Calculated properties

HSE06 predicts that vacant O site near the boundary between HfO2 and GaN(0001) (4.7 Å into amorphous HfO2 from interface 2 (N face, (000-1), of GaN), site bonded to 3 Hf) (remark: one site in one model; one charge is only metastable; this method missed its lab check) has an E(+1/0) − E_V, with E_V of GaN of 3.24 eV, a thermodynamic transition level (+1/0), energy below the conduction band edge of GaN of -0.03 eV, a (+1/0) charge transition level above the a-HfO2 VBM of 4.16 eV and an E_c − E(+1/0), amorphous HfO2 of 1.40 eV.
HSE06 gives O_i near the SiO2/GaN(1-100) interface (defect bonded to 2 Ga and 1 Si at q = +2 and to 1 Ga and 1 Si at q = -2, located in amorphous SiO2 0.7 Å from interface 1) (remark: one site in one model; this method missed its lab check) an E(0/-2) − E_V, with E_V of GaN of 3.08 eV, a thermodynamic transition level (0/-2), energy below the conduction band edge of GaN of 0.13 eV, a (0/-2) charge transition level above the a-SiO2 VBM of 4.00 eV and an E_c − E(0/-2), amorphous SiO2 of 3.47 eV.
TASK gives H_i near the Al2SiO5/GaN(0001) interface (Al2SiO5 on N-face GaN(000-1), interface 2, 5.1 Å deep in the GaN, 1 N neighbours for q = +1, 3 Ga for q = -1) (remark: one site in one model; one charge is only metastable; the same calculation in HSE06 missed its lab check) an E(+1/0) − E_V, with E_V of GaN of 4.02 eV.
HISS predicts that an N vacancy with added H and F near the interface of Si3N4 on the polar faces of GaN (1.2 Å into amorphous Si3N4 from interface 1 (Ga face, (0001), of GaN)) (remark: one site in one model; a metastable level in HSE06; the same calculation in HSE06 missed its lab check) has an E(0/-1) − E_V, with E_V of GaN of 3.12 eV.